Calculated properties

Compound; Space group; System; Functional; Remark; Result; observed
pseudomorphic Al0.25Ga0.75As/GaAs(001); -; "interstitial H (charge -1; 4.8 Å into the Al0.25Ga0.75As from the interface; nearest its centre are H at 0.0 Å, Al at 1.7 Å and Ga at 2.5 Å) in a stack"; PBEsol on HSE06 geometries; "atoms' shifts narrowly missed their lab check; one small model of the interface; the alloy is an ordered stand-in"; "mean initial-state Ga 2p core-electron binding energy shift (ΔCEBE) induced by the defect on 4 atoms lying 4.6 Å from its centre -0.20 eV; initial-state Ga 2p BE with the defect minus that without it, for one atom 4.7 Å from the defect center -0.18 eV"; -
gaseous Au(C2H4); -; name: (ethylene)gold; binary-encounter-Bethe (BEB) theory on G0W0 levels//ωB97X-D3(BJ); not checked against measurements; "k_iz (Maxwellian, T_e = 2 eV) 9.8e-16 m³/s; k_iz (Maxwellian, T_e = 3 eV) 5.4e-15 m³/s; k_iz (Maxwellian, T_e = 5 eV) 2.6e-14 m³/s; k_iz (Maxwellian, T_e = 10 eV) 1.1e-13 m³/s"; -
the aqueous oxidation of the Si-Si bond of Si(SiH3)F2-SiH3 (a cluster model of silicon) by HO2⁻; -; 4 further explicit waters, etchant at 1 mol/L, multistep oxidation; r2SCAN-D4/SMD//B3LYP-D4; "this method missed its lab check; the change with temperature is unreliable; a deeper minimum may come first, from which it would be higher"; log10 of the Eyring rate constant per bond (s⁻¹) at 80 °C and 1 M etchant 8.7; -
C; #227; hydrogen interstitial defect neighboring a germanium substitutional, charge +1, C1 symmetry, atom: the defect's H, with 2 C as neighbours; r2SCAN; -; "Einstein wavenumber ν̃_E in the stiffest direction with the remaining atoms held fixed 3104 1/cm; Einstein-oscillator wavenumber ν̃_E for one atom vibrating along its second-stiffest axis in an otherwise rigid lattice 1340 1/cm; Einstein wavenumber along the softest principal axis (all other atoms fixed) 520 1/cm"; -
Ti(C6H6)2* splitting into Ti(C6H6)* and C6H6* on the (111) facet of C54-TiSi2, Si-terminated, with 3.9 N(CH3)2 per nm² preadsorbed; -; surface cell area 1.82 nm²; optB88-vdW//rev-vdW-DF2; "the same calculation in rev-vdW-DF2 missed its lab check on clean surfaces' barriers; the barrier may be too high, as the path starts above the reactants' lowest state; the layer rearranges into a higher form than its reference, and a lower one may exist; the search may have missed a lower arrangement of the layer; DFT didn't follow the whole path"; "energy barrier for the surface reaction from the adsorbed initial state 1.90 eV; transition-state level on the energy profile, with the gas-phase reactant as zero 1.18 eV"; -
amorphous Hf2Si2O5N2; -; reaction Hf-O + NH3 → Hf-NH2 + H-O of one molecule with one Hf-O bond, at one 2.33 Å bond picked as typical, with the attacked Hf bonded to 5 O and 2 N, and the leaving O to 1 Si and 2 Hf at angles of 87° and 108° to the bond, before the molecule comes; r2SCAN+rVV10; a learned potential made the glass; "net atomic charge on the attacked Hf (Bader) 2.57 e; Bader charge on the leaving O atom -1.49 e"; -
hydroxylated m-HfO2(-111) with terminal and bridging OH coverages of 2.3 and 2.3 nm⁻²; -; "C atom (in C16H40N4Ta; bonded to 3 H and C; one of 9 alike) of reacted Ta(NtBu)(NEt2)3 (turned into C16H40N4Ta (with H from the slab, on O)), adsorbed at an areal density of 0.57/nm²"; r2SCAN on r2SCAN+rVV10 geometries; other products may be lower; "Bader effective charge of carbon in the ground state -0.02 e; q_Bader(C) with the core hole (hole charge included) -1.09 e; Bader electrons gained by the adsorbate upon core-hole creation (overestimates the charge transfer) 0.09; highest minus lowest initial-state C 1s core-level shift (CLS) among like atoms 0.74 eV"; -
alpha-Al2O3; #167; aluminum-site germanium neighboring aluminum-site calcium, lowest formation energy configuration for each q; DD-r2SCAN; "the supercell may bias an open shell's anisotropy; not checked against measurements"; "minimum eigenvalue of the elastic dipole tensor P(q = +1), electron chemical potential at the VBM (positive for a defect that expands the host) 19.2 eV; middle eigenvalue of the elastic dipole tensor, charge state +1, E_F at the valence band maximum (positive for lattice expansion) 23.0 eV; largest elastic dipole eigenvalue at charge +1, Fermi energy at the valence-band maximum (positive if the lattice expands) 25.9 eV"; -
zircon-type ZrSiO4; -; oxygen-site nitrogen neighboring oxygen-site nitrogen, charge +1, spin 1/2, about C1 symmetry, nucleus: O with 1 Si at 1.61 Å and 2 Zr at 2.15 to 2.31 Å, 2.83 Å from the atom with the most spin; HSE06; a lower, rearranged state exists; p-orbital spin population in the atom's PAW sphere 0.012 electrons; -
OH-terminated α-cristobalite SiO2(101) with 4.9 single Si-OH groups per nm²; -; "band of the rock of CH3 bonded to N (the 2nd highest in wavenumber of 4 such; one mode per cell) at the reacting site after the step Hf-O-H* + SiH(NMe2)3 → Hf-O-SiH(NMe2)2* + HNMe2 (earlier: HfCl4 binds at O-H and loses Cl as HCl, then H2O replaces the grafted group's Cl with OH, releasing HCl (three times)), cell area 1.6 nm²"; r2SCAN+rVV10; the product may have lower forms; contrib. of named motion to band 70 %; -
(001)-oriented polar orthorhombic HfO2 (space group Pca2_1) between short-circuited boron-terminated ZrB2(0001) electrodes; -; 8 cation layers thick, AlB2-type ZrB2 strained to match the film, abrupt interfaces, single domain, polarization referenced to cubic fluorite; PBEsol with a finer k-mesh on r2SCAN+rVV10 geometries; the same calculation in HSE06 missed its lab check; hole injection barrier at the electrode to which the polarization points 1.37 eV; -
rock salt MgO; -; oxygen-site sulfur, charge +1, spin 1/2, about D2h symmetry, nucleus: Mg with 5 O at 1.94 to 2.14 Å and 1 S at 2.32 Å, 2.32 Å from the atom with the most spin, mean of 4 alike; HSE06; the isotropic part lacks core polarization; "smallest-magnitude principal value of the ²⁵Mg hyperfine tensor 0.76 MHz; intermediate-magnitude principal value of the ²⁵Mg hyperfine tensor 2.52 MHz; largest-magnitude principal value of the ²⁵Mg hyperfine tensor 2.55 MHz"; -
elementary step Mo((CH3)3CN)2Cl2* → Mo((CH3)3CN)2Cl* + Cl* on an O-precovered (11.4 nm⁻²) Mo(110) slab; -; surface cell area 1.75 nm²; rev-vdW-DF2; "this method missed its lab check on clean surfaces' barriers; the layer rearranges into a higher form than its reference, and a lower one may exist; it may split as it lands; the layer has a lower arrangement that the search missed; the barrier may be too high, as the path starts above the reactants' lowest state"; energy barrier for the surface reaction from the adsorbed initial state 0.85 eV; -
HCl* on Al/Cu-terminated η2-CuAl(001), Miller indices in the b < c < a setting; -; -; RPBE//rev-vdW-DF2; the same calculation in rev-vdW-DF2 missed its lab check; ΔE_ads (negative for stable adsorption) 0.02 eV; -
alpha-AlF3 (01-12), 6-fold coordinated site; -; ligand transfer F* + Ga(NMe2)3 → NMe2* + GaF(NMe2)2, which hands NMe2 to a top Al atom (originally bonded to 6 F), 1.92 nm² surface cell; r2SCAN+rVV10; not checked against measurements; "initial-state adsorption energy E_ads (negative values indicate binding) -3.50 eV; reaction energy at infinite separation of both reactants and products 0.55 eV; reaction energy with products still adsorbed, relative to the separated reactants -2.36 eV; product desorption energy 2.90 eV; ΔE (separated reactants → separated products, most stable surface structure found) 0.37 eV"; -
Si on Hf's site near the interface of monoclinic HfO2(001) on amorphous SiO2; -; 5.8 Å from interface 1 on the m-HfO2 side, 7-fold O-coordinated site; r2SCAN; "one site in one model; shallow levels aren't counted; includes a wider rearrangement of the stack"; "equilibrium defect charge state for E_F at the monoclinic HfO2 VBM 2 e; thermodynamically stable charge q with E_F at E_C of monoclinic HfO2 -2 e"; -
reaction of TaH3(CH3O)2 with H2 to form TaH4(CH3O) and CH3OH in the gas phase; -; -; PW6B95-D3(BJ)//ωB97X-D3(BJ); the same calculation in ωB97M-V missed its lab check on transition metals' reaction enthalpies; enthalpy of reaction at 298 K 203.1 kJ/mol; -
diamond cubic Si; -; carbon interstitial defect, total spin moment of 1 μB in the +1 charge state and 0 μB in the 0 charge state; r2SCAN; this method missed its lab check; "(+/0) level relative to the valence band maximum 0.13 eV; donor ionization energy (+/0) 0.65 eV"; Si (Fd-3m): defect level above the valence band 0.27 eV (for C, interstitial C, donor (+/0)), defect level below the conduction band 0.9 eV (for C, donor (+/0), interstitial)
C interstitial near the nitrided SiO2/4H-SiC interface on the polar faces; -; 1.8 Å into the amorphous SiO2 from interface 1, the Si face, (0001), of 4H-SiC against nitrided SiO2, bonded to 1 C + 1 H at charge +2, bonded to 1 C + 2 Si at charge -2; HSE06; "one site in one model; the defect moves or rebonds away from this site; this method missed its lab check"; isotropic C-13 HFC of the atom with the most spin, q = +1 241.1 MHz; -
tetragonal SrTiO3; -; titanium-site cadmium, total spin moment of 0 μB in the 0 charge state and 1 μB in the -1 charge state; r2SCAN; "one charge is never the lowest (negative U); one vibration describes it poorly; depends on the cell's size; may include a distortion of the host itself; such values missed their lab check"; "effective vibrational quantum ħΩ at charge 0 along the generalized coordinate Q between charge states 0 and -1 58 meV; effective vibrational quantum ħΩ at charge -1 along the generalized coordinate Q between charge states 0 and -1 21 meV"; -
MFM capacitor at 0 V (ferroelectric: Pca21 Hf0.5Zr0.5O2 (001), both electrodes: Si-terminated CoSi2 (001)); -; 8 cation planes thick, ordered alloy, fluorite-type CoSi2 strained to fit the film, abrupt single-domain model, polarization counted from cubic fluorite, with 1 O added for each outermost cation at its top interface, polarized toward the top interface; r2SCAN+rVV10; "not checked against measurements; the electrode is strained by up to 5.1%; an electrode reconstructed"; top-contact Schottky barrier for electrons minus that of the stoichiometric contact -0.35 eV; -
Pca2₁ Hf0.5Zr0.5O2 with La on 6.25% and Ta on 6.25% of the cation sites; -; (001) film, -2% biaxial strain, Hf14Zr14La2Ta2O64 SQS cell, homogeneous polarization switching with polar and spacer layers interchanged; PBEsol; not checked against measurements; "ferroelectric switching barrier 42.0 meV per formula unit; energy difference between the reversed and initial states at fixed dopant positions -3.9 meV per formula unit; c-axis spontaneous polarization, half the polarization change on switching 57.5 μC cm⁻²"; -
the first intermediate in the aqueous cleavage of the Ga-N bond of GaCl2(H2O)-NHGa(OH)2(H2O) (a cluster model of GaN) by HF2⁻; -; "3 further explicit waters, etchant at 1 mol/L, a path on which the metal first binds the new group; at this point: with the bond whole and a new group other than water on the metal"; ωB97M-V/SMD//B3LYP-D4; -; "Ga–N(leaving group) Wiberg bond index 0.52; IAO charge on the central Ga atom 1.08 e; leaving N atom charge (IAO) -0.94 e; Ga–F Wiberg index for the newly created bond 0.51"; -
amorphous InZnO_x (In/Zn = 1/2); -; "O atom (bonded to 4 Zn; 2.76 Å from the defect) at interstitial H (charge -1; as H on metal; nearest metals In at 1.8 Å, Zn at 1.9 Å, Zn at 2.1 Å, In at 2.9 Å and In at 2.9 Å)"; HSE06 on r2SCAN geometries; "such values missed their lab check; a learned potential made the glass; usually not the lowest form at this charge"; NQCC C_Q for ¹⁷O -2.12 MHz; -